CrNi$_{14}$Pt (P4/mmm) was studied in r2SCAN meta-GGA, where its Drude plasma frequency equals 4.53 eV, its r.m.s. Fermi speed equals 2.75 ×10⁵ m/s, its ρλ equals 8.12 ×10⁻¹⁶ Ω m², its smallest principal plasma frequency equals 4.39 eV, its largest intraband plasma frequency equals 4.61 eV and its product of bulk resistivity and mean free path (ρ$_{0λ}$) along the optimal axis equals 7.84 ×10⁻¹⁶ Ω m².
Zr2ZnB2 (Cmmm) was studied in r2SCAN meta-GGA, where its Drude plasma frequency equals 3.61 eV, its r.m.s. Fermi speed equals 5.78 ×10⁵ m/s, its ρλ equals 22.7 ×10⁻¹⁶ Ω m², its smallest principal plasma frequency equals 3.28 eV, its largest intraband plasma frequency equals 3.87 eV and its product of bulk resistivity and mean free path (ρ$_{0λ}$) along the optimal axis equals 20.7 ×10⁻¹⁶ Ω m².
Within r2SCAN+rVV10, Li$_3$PaNp$_2$Te$_6$ (C2/m) is found to have a Drude plasma frequency of 0.97 eV, a r.m.s. Fermi speed of 1.42 ×10⁵ m/s, a ρλ of 86.8 ×10⁻¹⁶ Ω m², a smallest principal plasma frequency of 0.81 eV, a largest intraband plasma frequency of 1.16 eV and a product of bulk resistivity and mean free path (ρ$_{0λ}$) along the optimal axis of 62.9 ×10⁻¹⁶ Ω m².
Mo$_4$N$_3$ (Imm2) was studied in r2SCAN meta-GGA, where its Drude plasma frequency equals 4.24 eV, its r.m.s. Fermi speed equals 4.32 ×10⁵ m/s, its ρλ equals 12.5 ×10⁻¹⁶ Ω m², its smallest principal plasma frequency equals 3.10 eV, its largest intraband plasma frequency equals 4.72 eV and its product of bulk resistivity and mean free path (ρ$_{0λ}$) along the optimal axis equals 10.0 ×10⁻¹⁶ Ω m².
Within r2SCAN meta-GGA, LiAmO$_2$ (Pnma) is found to have a Drude plasma frequency of 0.82 eV, a r.m.s. Fermi speed of 1.15 ×10⁵ m/s, a ρλ of 90.9 ×10⁻¹⁶ Ω m², a smallest principal plasma frequency of 0.48 eV, a largest intraband plasma frequency of 1.03 eV and a product of bulk resistivity and mean free path (ρ$_{0λ}$) along the optimal axis of 61.4 ×10⁻¹⁶ Ω m².
NbRuPd (C2/m) was studied in r2SCAN meta-GGA, where its Drude plasma frequency equals 4.44 eV, its r.m.s. Fermi speed equals 4.69 ×10⁵ m/s, its ρλ equals 12.8 ×10⁻¹⁶ Ω m², its smallest principal plasma frequency equals 3.53 eV, its largest intraband plasma frequency equals 5.54 eV and its product of bulk resistivity and mean free path (ρ$_{0λ}$) along the optimal axis equals 8.12 ×10⁻¹⁶ Ω m².
Within r2SCAN meta-GGA, Ca$_4$Zn$_3$ (R-3m) is found to have a Drude plasma frequency of 2.88 eV, a r.m.s. Fermi speed of 4.14 ×10⁵ m/s, a ρλ of 27.7 ×10⁻¹⁶ Ω m², a smallest principal plasma frequency of 2.77 eV, a largest intraband plasma frequency of 3.11 eV and a product of bulk resistivity and mean free path (ρ$_{0λ}$) along the optimal axis of 25.2 ×10⁻¹⁶ Ω m².
Within r2SCAN meta-GGA, Pd8Pt2Bi (C2/m) is found to have a Drude plasma frequency of 3.15 eV, a r.m.s. Fermi speed of 2.27 ×10⁵ m/s, a ρλ of 13.6 ×10⁻¹⁶ Ω m², a smallest principal plasma frequency of 2.76 eV, a largest intraband plasma frequency of 3.47 eV and a product of bulk resistivity and mean free path (ρ$_{0λ}$) along the optimal axis of 11.8 ×10⁻¹⁶ Ω m².
TiNb$_2$Se$_6$ (C2/m) was studied in r2SCAN+rVV10, where its Drude plasma frequency equals 3.35 eV, its r.m.s. Fermi speed equals 4.11 ×10⁵ m/s, its ρλ equals 19.0 ×10⁻¹⁶ Ω m², its smallest principal plasma frequency equals 1.47 eV, its largest intraband plasma frequency equals 4.16 eV and its product of bulk resistivity and mean free path (ρ$_{0λ}$) along the optimal axis equals 12.5 ×10⁻¹⁶ Ω m².
Within r2SCAN meta-GGA, Sc$_4$Ti$_2$Si$_3$C$_3$ (C2/c) is found to have a Drude plasma frequency of 2.36 eV, a r.m.s. Fermi speed of 2.44 ×10⁵ m/s, a ρλ of 24.1 ×10⁻¹⁶ Ω m², a smallest principal plasma frequency of 1.02 eV, a largest intraband plasma frequency of 2.82 eV and a product of bulk resistivity and mean free path (ρ$_{0λ}$) along the optimal axis of 17.3 ×10⁻¹⁶ Ω m².
Within r2SCAN meta-GGA, Ca3AuGa2 (Cmmm) is found to have a Drude plasma frequency of 5.62 eV, a r.m.s. Fermi speed of 7.71 ×10⁵ m/s, a ρλ of 12.7 ×10⁻¹⁶ Ω m², a smallest principal plasma frequency of 5.31 eV, a largest intraband plasma frequency of 6.12 eV and a product of bulk resistivity and mean free path (ρ$_{0λ}$) along the optimal axis of 10.4 ×10⁻¹⁶ Ω m².
UTl3 (Pm-3m) was studied in r2SCAN meta-GGA, where its Drude plasma frequency equals 4.61 eV, its r.m.s. Fermi speed equals 6.12 ×10⁵ m/s and its ρλ equals 15.7 ×10⁻¹⁶ Ω m².
Within r2SCAN meta-GGA, ZrCu$_3$Zn$_9$ (C2/m) is found to have a Drude plasma frequency of 4.98 eV, a r.m.s. Fermi speed of 6.69 ×10⁵ m/s, a ρλ of 14.1 ×10⁻¹⁶ Ω m², a smallest principal plasma frequency of 4.52 eV, a largest intraband plasma frequency of 5.67 eV and a product of bulk resistivity and mean free path (ρ$_{0λ}$) along the optimal axis of 11.8 ×10⁻¹⁶ Ω m².
Within r2SCAN meta-GGA, V$_3$CoIr$_6$ (P2$_1$/m) is found to have a Drude plasma frequency of 2.94 eV, a r.m.s. Fermi speed of 2.81 ×10⁵ m/s, a ρλ of 17.8 ×10⁻¹⁶ Ω m², a smallest principal plasma frequency of 2.55 eV, a largest intraband plasma frequency of 3.54 eV and a product of bulk resistivity and mean free path (ρ$_{0λ}$) along the optimal axis of 12.4 ×10⁻¹⁶ Ω m².
YRhGa$_3$Ge (I4mm) was studied in r2SCAN meta-GGA, where its Drude plasma frequency equals 4.02 eV, its r.m.s. Fermi speed equals 6.79 ×10⁵ m/s, its ρλ equals 21.3 ×10⁻¹⁶ Ω m², its smallest principal plasma frequency equals 2.53 eV, its largest intraband plasma frequency equals 4.58 eV and its product of bulk resistivity and mean free path (ρ$_{0λ}$) along the optimal axis equals 16.6 ×10⁻¹⁶ Ω m².
Within r2SCAN meta-GGA, La$_6$CoIr$_2$Pt (R3) is found to have a Drude plasma frequency of 2.39 eV, a r.m.s. Fermi speed of 2.99 ×10⁵ m/s, a ρλ of 27.9 ×10⁻¹⁶ Ω m², a smallest principal plasma frequency of 2.33 eV, a largest intraband plasma frequency of 2.50 eV and a product of bulk resistivity and mean free path (ρ$_{0λ}$) along the optimal axis of 26.4 ×10⁻¹⁶ Ω m².
Within r2SCAN meta-GGA, Ca2AgZn3Sn4 (P-4m2) is found to have a Drude plasma frequency of 4.46 eV, a r.m.s. Fermi speed of 8.64 ×10⁵ m/s, a ρλ of 23.1 ×10⁻¹⁶ Ω m², a smallest principal plasma frequency of 2.45 eV, a largest intraband plasma frequency of 5.17 eV and a product of bulk resistivity and mean free path (ρ$_{0λ}$) along the optimal axis of 17.6 ×10⁻¹⁶ Ω m².
Within r2SCAN meta-GGA, ScHfN$_2$ (R-3m) is found to have a Drude plasma frequency of 6.63 eV, a r.m.s. Fermi speed of 9.42 ×10⁵ m/s, a ρλ of 10.8 ×10⁻¹⁶ Ω m², a smallest principal plasma frequency of 6.54 eV, a largest intraband plasma frequency of 6.81 eV and a product of bulk resistivity and mean free path (ρ$_{0λ}$) along the optimal axis of 10.2 ×10⁻¹⁶ Ω m².
Y$_2$Pd$_2$Zn$_3$ (C2/m) was studied in r2SCAN meta-GGA, where its Drude plasma frequency equals 4.23 eV, its r.m.s. Fermi speed equals 5.25 ×10⁵ m/s, its ρλ equals 15.5 ×10⁻¹⁶ Ω m², its smallest principal plasma frequency equals 3.30 eV, its largest intraband plasma frequency equals 5.03 eV and its product of bulk resistivity and mean free path (ρ$_{0λ}$) along the optimal axis equals 11.7 ×10⁻¹⁶ Ω m².
La$_4$Rh$_2$Sn (Cc) was studied in r2SCAN meta-GGA, where its Drude plasma frequency equals 1.27 eV, its r.m.s. Fermi speed equals 1.73 ×10⁵ m/s, its ρλ equals 56.0 ×10⁻¹⁶ Ω m², its smallest principal plasma frequency equals 1.02 eV, its largest intraband plasma frequency equals 1.43 eV and its product of bulk resistivity and mean free path (ρ$_{0λ}$) along the optimal axis equals 45.6 ×10⁻¹⁶ Ω m².
Within r2SCAN meta-GGA, SrTiPt$_2$Zn (I-4m2) is found to have a Drude plasma frequency of 2.92 eV, a r.m.s. Fermi speed of 2.66 ×10⁵ m/s, a ρλ of 17.0 ×10⁻¹⁶ Ω m², a smallest principal plasma frequency of 2.38 eV, a largest intraband plasma frequency of 3.16 eV and a product of bulk resistivity and mean free path (ρ$_{0λ}$) along the optimal axis of 14.6 ×10⁻¹⁶ Ω m².
Within r2SCAN meta-GGA, LaNiPdSb2 (P4/nmm) is found to have a Drude plasma frequency of 3.71 eV, a r.m.s. Fermi speed of 5.94 ×10⁵ m/s, a ρλ of 22.2 ×10⁻¹⁶ Ω m², a smallest principal plasma frequency of 2.94 eV, a largest intraband plasma frequency of 4.05 eV and a product of bulk resistivity and mean free path (ρ$_{0λ}$) along the optimal axis of 18.2 ×10⁻¹⁶ Ω m².
Y$_6$FeSn$_2$ (P-62m) was studied in r2SCAN meta-GGA, where its Drude plasma frequency equals 1.32 eV, its r.m.s. Fermi speed equals 2.49 ×10⁵ m/s, its ρλ equals 74.4 ×10⁻¹⁶ Ω m², its smallest principal plasma frequency equals 1.04 eV, its largest intraband plasma frequency equals 1.75 eV and its product of bulk resistivity and mean free path (ρ$_{0λ}$) along the optimal axis equals 43.9 ×10⁻¹⁶ Ω m².
Within r2SCAN meta-GGA, Zn$_6$InGa$_8$ (R-3) is found to have a Drude plasma frequency of 6.59 eV, a r.m.s. Fermi speed of 9.81 ×10⁵ m/s, a ρλ of 11.9 ×10⁻¹⁶ Ω m², a smallest principal plasma frequency of 5.20 eV, a largest intraband plasma frequency of 7.19 eV and a product of bulk resistivity and mean free path (ρ$_{0λ}$) along the optimal axis of 10.3 ×10⁻¹⁶ Ω m².
SrYPt4Si4 (P4mm) was studied in r2SCAN meta-GGA, where its Drude plasma frequency equals 4.67 eV, its r.m.s. Fermi speed equals 5.96 ×10⁵ m/s, its ρλ equals 13.9 ×10⁻¹⁶ Ω m², its smallest principal plasma frequency equals 2.04 eV, its largest intraband plasma frequency equals 5.54 eV and its product of bulk resistivity and mean free path (ρ$_{0λ}$) along the optimal axis equals 9.93 ×10⁻¹⁶ Ω m².
ordered In$_{0.125}$Ga$_{0.75}$Al$_{0.125}$ (Amm2) was studied in r2SCAN meta-GGA, where its Drude plasma frequency equals 10.12 eV, its r.m.s. Fermi speed equals 13.6 ×10⁵ m/s, its ρλ equals 6.77 ×10⁻¹⁶ Ω m², its smallest principal plasma frequency equals 8.98 eV, its largest intraband plasma frequency equals 10.82 eV and its product of bulk resistivity and mean free path (ρ$_{0λ}$) along the optimal axis equals 5.96 ×10⁻¹⁶ Ω m².
Within r2SCAN meta-GGA, NiCu2 (Cm) is found to have a Drude plasma frequency of 5.54 eV, a r.m.s. Fermi speed of 4.91 ×10⁵ m/s, a ρλ of 8.57 ×10⁻¹⁶ Ω m², a smallest principal plasma frequency of 5.09 eV, a largest intraband plasma frequency of 6.09 eV and a product of bulk resistivity and mean free path (ρ$_{0λ}$) along the optimal axis of 6.63 ×10⁻¹⁶ Ω m².
C14 NbMn$_2$ was studied in r2SCAN meta-GGA, where its Drude plasma frequency equals 1.96 eV, its r.m.s. Fermi speed equals 1.69 ×10⁵ m/s, its ρλ equals 23.9 ×10⁻¹⁶ Ω m², its smallest principal plasma frequency equals 1.86 eV, its largest intraband plasma frequency equals 2.15 eV and its product of bulk resistivity and mean free path (ρ$_{0λ}$) along the optimal axis equals 20.0 ×10⁻¹⁶ Ω m².
Within r2SCAN meta-GGA, Mg$_5$Rh$_3$ (Cmmm) is found to have a Drude plasma frequency of 3.71 eV, a r.m.s. Fermi speed of 6.14 ×10⁵ m/s, a ρλ of 23.9 ×10⁻¹⁶ Ω m², a smallest principal plasma frequency of 2.87 eV, a largest intraband plasma frequency of 4.54 eV and a product of bulk resistivity and mean free path (ρ$_{0λ}$) along the optimal axis of 17.8 ×10⁻¹⁶ Ω m².
TiFePd14 (P4/mmm) was studied in r2SCAN meta-GGA, where its Drude plasma frequency equals 4.16 eV, its r.m.s. Fermi speed equals 3.44 ×10⁵ m/s, its ρλ equals 12.0 ×10⁻¹⁶ Ω m², its smallest principal plasma frequency equals 3.76 eV, its largest intraband plasma frequency equals 4.35 eV and its product of bulk resistivity and mean free path (ρ$_{0λ}$) along the optimal axis equals 11.2 ×10⁻¹⁶ Ω m².
NiRhPt$_2$ (P4/mmm) was studied in r2SCAN meta-GGA, where its Drude plasma frequency equals 7.00 eV, its r.m.s. Fermi speed equals 4.62 ×10⁵ m/s, its ρλ equals 5.69 ×10⁻¹⁶ Ω m², its smallest principal plasma frequency equals 6.38 eV, its largest intraband plasma frequency equals 7.28 eV and its product of bulk resistivity and mean free path (ρ$_{0λ}$) along the optimal axis equals 5.36 ×10⁻¹⁶ Ω m².
Within r2SCAN meta-GGA, Hf$_2$Mn$_4$Al$_3$C$_3$ (C2/c) is found to have a Drude plasma frequency of 2.12 eV, a r.m.s. Fermi speed of 2.37 ×10⁵ m/s, a ρλ of 27.9 ×10⁻¹⁶ Ω m², a smallest principal plasma frequency of 1.88 eV, a largest intraband plasma frequency of 2.44 eV and a product of bulk resistivity and mean free path (ρ$_{0λ}$) along the optimal axis of 21.7 ×10⁻¹⁶ Ω m².